[r2SCAN+rVV10] borophosphosilicate glass with three B and two P to 14 Si (modelled as Si28B6P4O75), reaction P-O + HF → P-F + H-O of one molecule with one P-O bond, at one 1.57 Å bond picked as typical, with the attacked P bonded to 4 O, and the leaving O to 1 P and 1 Si at an angle of 134° to the bond (remark: the glass is a bond-switching model): zero-point energy correction to the pre-reaction complex energy (relative to the free gas and the empty glass) = 0.08 eV, zero-point contribution to the energy of reaction (referenced to the isolated molecule and pristine glass) = 0.10 eV
[r2SCAN+rVV10] amorphous hydrogenated silicon carbonitride (a-SiCN:H) containing 39 at.% hydrogen (Si36N22C28H54 model), reaction Si-H + NH3 → Si-NH2 + H2 of one molecule with one Si-H bond, at one 1.49 Å bond picked as typical, with the attacked Si bonded to 1 H and 3 C, and the leaving H to 1 Si (remark: the glass is a bond-switching model): zero-point energy correction to the pre-reaction complex energy (relative to the free gas and the empty glass) = 0.08 eV, zero-point vibrational energy (ZPVE) correction to the saddle-point energy relative to the free molecule and the gas-free glass = -0.07 eV, change in zero-point energy on reaction, from the free gas and the empty glass to the reacted glass and the free by-product = -0.19 eV